First-principles data

α-cristobalite SiO<sub>2</sub>(101) surface with 4.9 single silanol groups per nm², band of the antisymmetric Mo-C stretch of C bonded to Mo and O (mixed with the skeletal bend at C bonded to Mo and O; skeletal bend at Mo bonded to five C and O; 3 modes per cell) at the reacting site after the step Mo(CO)6 → Mo(CO)5* + CO, lateral cell size 1.6 nm² / rev-vdW-DF2 (remark: the product may have lower forms) / average length of the stretching bonds 2.055 Å